Task: estimate the LDA result for Cr3NiSb4 in P-3m1.
Answer: net moment 1.1 μB per atom

Task: estimate the PBE result for ZnFe2Se4 in Fd-3m (ferromagnetic).
Answer: net moment 0.3 μB per atom